Simulation summary

In2O3 (Ia-3) with Se on 3.12% of the In sites (9.5×10²⁰ cm⁻³), periodic array of neutral dopants, site beside 6 O, at the undoped r2SCAN lattice, site symmetry 1, no spin-orbit coupling
functional: HSE06 on r2SCAN geometries
remark: not checked against measurements; another form is close in energy, and other methods may prefer it
calculated average energy of the next-to-lowest dopant band within the band gap, referenced to the valence-band maximum: 0.55 eV
calculated lowest energy of the second-lowest impurity band in the forbidden gap, measured from the valence-band maximum: 0.41 eV
calculated top of the second-lowest impurity band in the gap above the valence band edge: 0.56 eV
occupation of the second in-gap impurity band counted up from the lowest: 100 %
Se-projected weight of the second-lowest impurity band within the bandgap: 17 %
share of the second-lowest impurity band in the gap residing on Se's neighboring atoms: 62 %

HfO2 (space group Pca21), Y on Hf's site next to a vacancy of O, charge 0, spin 1/2, on the O site with 3 Hf at a mean 2.10 Å, about C1 symmetry, nucleus: Hf with 6 O at 2.02 to 2.22 Å, 3.57 Å from the atom with the most spin
functional: HSE06
remark: hardly checked against measurements for such a metal; the electron may be partly the host's own; the orbital term is left out, and may be large; the isotropic part lacks core polarization
¹⁷⁷Hf HFC principal value Aii (lowest in magnitude): 58.2 MHz
intermediate-magnitude principal value of the ¹⁷⁷Hf hyperfine tensor: 60.5 MHz
largest-magnitude principal value of the ¹⁷⁷Hf hyperfine tensor: 86.6 MHz

adsorbed CH3 on Al-terminated Al3Ta(110) carrying 8.6 pre-adsorbed Cl per nm², surface cell area 1.4 nm²
functional: r2SCAN+rVV10//rev-vdW-DF2
remark: the same calculation in rev-vdW-DF2 missed its lab check on clean surfaces; the surface itself rearranges; the layer rearranges into a lower form than its reference; may include a further rebuilding of the surface
ΔE_ads (negative for stable adsorption): -1.08 eV
ΔE_ads relative to the clean surface (positive = weaker adsorption): 0.85 eV

Cl_i near the a-Al2O3/a-InGa3Zn2O8 interface, 1.3 Å deep in amorphous InGa3Zn2O8 measured from interface 2, +1 state with 1 Ga, 1 In and 1 Zn neighbours, -1 state with 1 Ga and 1 Zn neighbours
functional: HSE06
remark: one site in one model; the defect moves or rebonds away from this site
total spin magnetization in charge state 0: 1 μ_B
shortest interatomic distance from the Cl atom to a bonded neighbour, In, charge state 0: 2.553 Å
Q(Cl) from IAO analysis, charge state 0: -0.31 e
largest Hirshfeld-projected spin on any one atom, an O atom, charge state 0: 0.63 μ_B

an O vacancy near the interface of Hf0.5Zr0.5O2/SiO2 on Si(001), 2.6 Å into the amorphous SiO2 from interface 4, the lower (001) face of Si against SiO2, at a site bonded to 2 Si, Fermi level at the VBM of Si, against O2 molecules
functional: r²SCAN
remark: one site in one model; not converged with the cell's size; not checked against measurements
formation energy, charge state +1: 6.90 eV

HCHO(ads) → HCO(ads) + H(ads) on Ru(0001) with 1.3 nm⁻² of preadsorbed 2,4-dimethylpentadienyl, 1.59 nm² cell, dmpd: 2,4-dimethylpentadienyl
functional: r2SCAN+rVV10//rev-vdW-DF2
remark: the same calculation in rev-vdW-DF2 missed its lab check on clean surfaces' barriers; the clean surface's cell may differ in width
coverage-induced shift of the transition-state energy from its clean-surface value, both relative to the gas phase: 0.09 eV

adsorbed SiBr2Cl on the silicon-terminated (210) surface of HfSi (indexed with b < c < a)
functional: RPBE//rev-vdW-DF2
remark: the same calculation in rev-vdW-DF2 missed its lab check; some starts fell apart, so it may be short-lived
ΔE_form (ref. HCl(g), SiH4(g), HBr(g), H2(g)): -3.13 eV

otherwise H-passivated Si(001)-(2×1) surface, band of the rock of CH3 bonded to Si (2 modes per cell) at the reacting site after the step SiH3CH3(g) → SiH3* + CH3* (at the two atoms of one dimer (bare Si and bare Ge)), cell area 2.4 nm²
functional: r2SCAN+rVV10
remark: the product may have lower forms
lower end of the band's harmonic frequency range: 779 cm^-1
max. harmonic freq. in the band: 783 cm^-1

ordered Hf0.5Zr0.5O2 (space group Pc, No. 7), Mg-H pair (Mg_Hf–H_i), total spin moment of 1 μB in the 0 charge state and 0 μB in the -1 charge state, with a metastable structure in the -1 charge state
functional: DD-r2SCAN
remark: one charge is never the lowest (negative U); the host also self-traps holes; such values missed their lab check
vertical absorption energy for exciting a valence band electron to the defect at charge 0: 2.91 eV

C1 Mo1 (space group P-6m2, No. 187), Ir diffusing by the vacancy mechanism, replacing molybdenum, with a molybdenum-site vacancy as its partner
functional: optB86b-vdW on r2SCAN geometries
remark: not checked against measurements; activation energies built on it missed their lab check
diffusion barrier along [001]: 3.56 eV
upper-bound activation energy for migration in three dimensions: 3.88 eV
energy of the highest solute–vacancy exchange transition state above the lowest-energy solute–vacancy pair: 1.87 eV

lone Os ad-atom on W(110)
functional: r2SCAN+rVV10
minimum adatom–W distance at the TS of the lowest-barrier hop: 2.35 Å
adatom height at the transition state of the easiest hop, relative to the clean surface's outermost atom: 1.84 Å
Bader charge at the transition state for the most favourable hop: -0.76 e
adatom spin moment magnitude (Hirshfeld) at the lowest-barrier hopping saddle point: 0.00 μ_B

H diffusion toward the bulk at the Mo(110) surface, inward hop of the weakest-bound adsorbed H (10.7 nm⁻², 6/cell) from its most stable surface site to the most stable site ≤2.15 Å under the surface, other adatoms remaining on top, no tunneling
functional: r2SCAN+rVV10 + harmonic transition-state theory on rescaled rev-vdW-DF2 geometries and vibrations
remark: not checked against measurements; rough, as the saddle is mainly a motion of other atoms; the saddle leads to a state with another adatom moved
log10 k (k in s⁻¹) at 200 °C: 0.4
log10 k (k in s⁻¹) at 300 °C: 2.6
log10 k (k in s⁻¹) at 400 °C: 4.2